Calculated properties

| crystal | symmetry | system | functional | remark | result |
|---|---|---|---|---|---|
| Ge3 Si1 | P-4m2 | uniaxial strain ε = +1.5% along [001] | PBEsol | - | atomic volume 22.1 Å³ per atom |
| NiAs-type ScTe | P63/mmc | -2% uniaxial strain along [1-100] | HSE06 | - | frequency of the lowest Γ-point optical mode (negative values denote imaginary frequencies) 122.2 cm-1 |
| Ca1 Pb1 S2 | R-3m | - | MACE-MPA-0 (machine-learned potential) | - | ΔHf -1.33 eV atom⁻¹ |
| C6 Cs2 N6 Os1 Zn1 | Fm-3m | - | TASK | - | mh* (harmonic average over directions) 1.729 m0; median ħω of optical transitions 9.379 eV |
| C5 Si3 Ta2 | P3m1 | uniaxial strain ε = -1.5% along [0001] | r2SCAN | - | electronic density of states near the Fermi level (within about 0.2 eV) 0.269 states/eV per atom; energy difference ΔE with respect to the unstrained lattice 2.967 meV/atom; uniaxial stress (tension positive) -5.450 GPa |
| MgZn3S3Te | P3m1 | - | PBEsol | - | atomic volume 22.1 Å³ per atom |
| As4 B1 Ga2 In1 | Pmm2 | - | r2SCAN | doubtful | effective mass of electrons 0.06 m0 |
| Ag1 O4 S1 | I-4 | - | r²SCAN+D4 | - | calculated band-gap energy 0.00 eV |
| Ag2 Al1 Ga1 Te6 Zn2 | P1 | pressure: 6 GPa | PBEsol | without LO-TO splitting | ω_max(Γ) 362 cm-1 |
| Co3 Nb2 Rh3 | Fmmm | - | PET-OMat-S (machine-learned potential) | - | G_VRH 129.9 GPa; VRH Young's modulus 324.8 GPa; maximum zone-centre phonon frequency ω_max of the modelled cell 255.5 cm-1; mixing enthalpy with respect to Pm-3m NbRh3 and Pm-3m NbCo3 22.06 meV/atom; ν_VRH 0.250; aggregate compressional wave velocity VP 6.166 km s⁻¹ |
| Ag2 As3 Cu1 Sr3 | R32 | -3% biaxial strain in (10-10), no Poisson relaxation | r²SCAN+rVV10 | - | electronic density of states near the Fermi level (within about 0.2 eV) 0.140 states/eV per atom; energy difference ΔE with respect to the unstrained lattice 20.32 meV/atom; ⟨σ∥⟩ (tension positive) -4.853 GPa |
| Cu2 Ge1 O4 | C2/c | uniaxial strain ε = +1.2% along [100] | HSE06 | - | maximum distance from Cu to its first-shell neighbors 1.948 angstrom; avg. transverse strain εT -0.741 % |
| Cd1 Hg2 S5 Zn2 | R3m | - | PET-OMAD-S (machine-learned potential) | - | C44 17.92 GPa; ν_VRH 0.356; aggregate compressional wave velocity VP 3.909 km s⁻¹; transverse acoustic velocity vT in polycrystalline form 1.847 km s⁻¹; θD from the mean sound velocity 218.7 K |
| Lu1 O3 Y1 | Pnma | +4.5% biaxial strain in (001), no Poisson relaxation | v2-sregTM | - | calculated band-gap energy 3.99 eV |
| Ga1 In5 P2 Sb4 | Cm | - | r2SCAN | - | volumetric mass density 5.369 g cm⁻³; ⟨dNN⟩ 2.623 angstrom; a-axis lattice constant 19.25 angstrom; lattice constant b 4.431 angstrom; c lattice constant 8.886 angstrom; β (conventional cell) 103.2 degrees |
| Ga4 In1 P4 Sb1 | R3m | - | PET-MAD-S 1.6 (machine-learned potential) | - | C44 33.00 GPa; ν_VRH 0.263; Vickers hardness (empirical model) 5.804 GPa; aggregate compressional wave velocity VP 5.078 km s⁻¹; transverse acoustic velocity vT in polycrystalline form 2.879 km s⁻¹; θD from the mean sound velocity 335.6 K |